Computed values

At the HSE06+D3(BJ) level, Ga₄S₂Se₃Te [Pm] shows a calculated E_gap of 0.00 eV.
At the PBEsol level, PuCo₂Si₂ [Fmmm] shows a magnetization M of 0.00 μB/atom.